Q: What does DFT-r2SCAN give for HfZr4C5 (C2/m)?
A: The unit-cell edge length a is 5.752 Å, the b lattice parameter is 3.322 Å and the lattice parameter c is 13.70 Å.